Simulation summary

Within PET-OMAD-S (machine-learned potential), CaGa2O4 (calcium gallium oxide) in Fd-3m, no. 227 is found to have a G_H of 41.94 GPa, a polycrystalline Young's modulus (Hill) of 115.4 GPa, a C11 of 185.4 GPa, a C12 of 139.2 GPa, a C44 of 62.52 GPa and a Poisson's ratio (Hill) of 0.376.

the Co-Pd compound CoPd5 in Cmmm, no. 65 was studied in EAM (force field), where its G_H equals 57.95 GPa, its polycrystalline Young's modulus (Hill) equals 158.7 GPa, its Poisson's ratio (Hill) equals 0.369, its longitudinal wave speed c_L in a polycrystal equals 4.931 km s⁻¹, its polycrystalline transverse sound velocity equals 2.244 km s⁻¹ and its θ_D from elastic constants equals 310.9 K.

Within PET-OMAD-S (machine-learned potential), Sc2SbAs in R-3m, no. 166 is found to have a G_H of 40.74 GPa, a polycrystalline Young's modulus (Hill) of 103.9 GPa, a C11 of 124.3 GPa, a C12 of 41.45 GPa, a C13 of 62.75 GPa and a C33 of 112.3 GPa.

Within GGA-PBEsol, YLuO3 (yttrium lutetium oxide) in R32, no. 155 is found to have a G_H of 68.36 GPa, a polycrystalline Young's modulus (Hill) of 178.6 GPa, a C11 of 279.2 GPa, a C12 of 139.9 GPa and a C13 of 99.84 GPa.

Ag2HgGeS3Te in Cm, no. 8 was studied in GGA-PBEsol, where its G_H equals 15.81 GPa, its polycrystalline Young's modulus (Hill) equals 42.73 GPa, its Poisson's ratio (Hill) equals 0.352, its longitudinal wave speed c_L in a polycrystal equals 3.359 km s⁻¹, its polycrystalline transverse sound velocity equals 1.607 km s⁻¹ and its θ_D from elastic constants equals 186.1 K.

In4PN2Sb in P-4m2, no. 115 was studied in PET-OMAD-S (machine-learned potential), where its G_H equals 24.87 GPa, its polycrystalline Young's modulus (Hill) equals 67.45 GPa, its C11 equals 113.4 GPa, its C12 equals 58.07 GPa, its C13 equals 64.44 GPa and its C33 equals 103.3 GPa.

Ba2Sr2InGa3Al4 in I4mm, no. 107 was studied in PET-OMat-S (machine-learned potential), where its G_H equals 17.93 GPa, its polycrystalline Young's modulus (Hill) equals 44.37 GPa, its highest zone-center phonon frequency of the computed cell equals 242.4 1/cm, its mixing energy relative to BaSrGa2Al2 and BaSrIn2Al2 in the P4mm structure equals 1.144 meV/atom, its Poisson's ratio (Hill) equals 0.237 and its longitudinal wave speed c_L in a polycrystal equals 3.465 km s⁻¹.

In6Te5S in Cm, no. 8 was studied in rVV10, where its G_H equals 11.36 GPa, its polycrystalline Young's modulus (Hill) equals 29.31 GPa, its highest zone-center phonon frequency of the computed cell equals 238.4 1/cm, its mixing energy relative to InTe and InS in the R-3m structure equals 10.30 meV/atom and its Poisson's ratio (Hill) equals 0.291.

NbIO4F2 in P1, no. 1 was studied in SevenNet-0+D3(BJ) (machine-learned potential), where its G_H equals 19.37 GPa, its polycrystalline Young's modulus (Hill) equals 43.99 GPa, its highest zone-center phonon frequency of the computed cell equals 913.6 1/cm, its Poisson's ratio (Hill) equals 0.135, its longitudinal wave speed c_L in a polycrystal equals 3.221 km s⁻¹ and its polycrystalline transverse sound velocity equals 2.091 km s⁻¹.

Within DFT-LDA, Ge4Te3Se in R3m is found to have a G_H of 35.34 GPa, a polycrystalline Young's modulus (Hill) of 85.48 GPa, a C11 of 108.8 GPa, a C12 of 21.75 GPa, a C13 of 32.09 GPa and a C33 of 62.21 GPa.

Within PET-MAD-S 1.6 (machine-learned potential), the Sr-Ca-Cu compound SrCa3Cu2 in P4mm, no. 99 is found to have a G_H of 16.44 GPa, a polycrystalline Young's modulus (Hill) of 40.98 GPa, a C11 of 60.01 GPa, a C12 of 11.25 GPa, a C13 of 10.53 GPa and a C33 of 57.56 GPa.

Within PET-OMat-S+D3(BJ) (machine-learned potential), Cs3KAg2Sb2 (cesium potassium silver antimonide) in Pm, no. 6 is found to have a G_H of 5.97 GPa, a polycrystalline Young's modulus (Hill) of 15.92 GPa, a highest zone-center phonon frequency of the computed cell of 187.5 1/cm, a mixing energy relative to K2AgSb and Cs2AgSb in the Cmcm structure of 11.91 meV/atom, a Poisson's ratio (Hill) of 0.334 and a longitudinal wave speed c_L in a polycrystal of 2.244 km s⁻¹.

AgBa2Br5 (silver barium bromide) in C2/c, no. 15 was studied in PET-OMat-S (machine-learned potential), where its G_H equals 7.41 GPa, its polycrystalline Young's modulus (Hill) equals 19.79 GPa, its Poisson's ratio (Hill) equals 0.336, its longitudinal wave speed c_L in a polycrystal equals 2.521 km s⁻¹, its polycrystalline transverse sound velocity equals 1.252 km s⁻¹ and its θ_D from elastic constants equals 128.7 K.

Si3C in P31m was studied in GGA-PBEsol, where its G_H equals 92.01 GPa, its polycrystalline Young's modulus (Hill) equals 225.4 GPa, its highest zone-center phonon frequency of the computed cell equals 816.2 1/cm, its mixing energy relative to Si and C in the P63/mmc structure equals 60.62 meV/atom, its Poisson's ratio (Hill) equals 0.225 and its empirical-model Hv equals 13.89 GPa.

Within r2SCAN meta-GGA, SiGeO4 in C2221, no. 20 is found to have a G_H of 30.49 GPa, a polycrystalline Young's modulus (Hill) of 56.89 GPa, a highest zone-center phonon frequency of the computed cell of 1118 1/cm, a mixing energy relative to SiO2 and GeO2 in the P41212 structure of 13.19 meV/atom, a Poisson's ratio (Hill) of -0.067 and a longitudinal wave speed c_L in a polycrystal of 4.247 km s⁻¹.

LuSc2InN4 (lutetium scandium indium nitride) in P4/mmm, no. 123 was studied in PET-MAD-S 1.6 (machine-learned potential), where its G_H equals 142.3 GPa, its polycrystalline Young's modulus (Hill) equals 340.1 GPa, its C11 equals 362.0 GPa, its C12 equals 98.52 GPa, its C13 equals 97.40 GPa and its C33 equals 363.1 GPa.

BaSr2ZrSn2O9 in P3m1 was studied in rigid-ion Morse (force field), where its G_H equals 93.56 GPa, its polycrystalline Young's modulus (Hill) equals 235.3 GPa, its C11 equals 283.6 GPa, its C12 equals 97.19 GPa, its C13 equals 104.6 GPa and its C33 equals 276.1 GPa.

the Ca-Sc-Ir compound CaSc2Ir3 in P4/mmm, no. 123 was studied in PET-OMat-S (machine-learned potential), where its G_H equals 52.19 GPa, its polycrystalline Young's modulus (Hill) equals 137.2 GPa, its C11 equals 185.5 GPa, its C12 equals 95.30 GPa, its C13 equals 94.81 GPa and its C33 equals 167.3 GPa.

Within MACE-MPA-0 (machine-learned potential), SrZnC2O6 in R-3, no. 148 is found to have a G_H of 28.56 GPa, a polycrystalline Young's modulus (Hill) of 76.86 GPa, a C11 of 155.4 GPa, a C12 of 75.86 GPa, a C13 of 54.83 GPa and a C33 of 95.92 GPa.

Within PET-OMat-S (machine-learned potential), HfV3Ga2C2 (hafnium vanadium gallium carbide) in P3m1, no. 156 is found to have a G_H of 104.0 GPa, a polycrystalline Young's modulus (Hill) of 253.3 GPa, a C11 of 270.3 GPa, a C12 of 71.83 GPa, a C13 of 99.61 GPa and a C33 of 263.6 GPa.

Within r2SCAN meta-GGA, zinc-blende SiGe (under 1.5 GPa pressure) is found to have a G_H of 65.36 GPa, a polycrystalline Young's modulus (Hill) of 158.4 GPa, a C11 of 156.4 GPa, a C12 of 59.16 GPa and a C44 of 79.69 GPa.

Within PET-MAD-S 1.6 (machine-learned potential), the Ta-Nb-V compound TaNbV3 in Cm, no. 8 is found to have a G_H of 29.44 GPa, a polycrystalline Young's modulus (Hill) of 82.85 GPa, a highest zone-center phonon frequency of the computed cell of 230.6 1/cm, a mixing energy relative to TaNb4 and TaV4 in the I4/m structure of 26.97 meV/atom, a Poisson's ratio (Hill) of 0.407 and a longitudinal wave speed c_L in a polycrystal of 4.536 km s⁻¹.

Within PET-OMAD-S (machine-learned potential), TiMoN2 (titanium molybdenum nitride) in P-6, no. 174 is found to have a G_H of 144.0 GPa, a polycrystalline Young's modulus (Hill) of 368.6 GPa, a C11 of 444.9 GPa, a C12 of 235.3 GPa, a C13 of 139.6 GPa and a C33 of 599.5 GPa.

Within PET-OMat-S (machine-learned potential), the Mn-Pd-Fe compound Mn4Pd3Fe in P4/mmm, no. 123 is found to have a G_H of 45.68 GPa, a polycrystalline Young's modulus (Hill) of 120.8 GPa, a C11 of 154.5 GPa, a C12 of 81.57 GPa, a C13 of 103.6 GPa and a C33 of 134.5 GPa.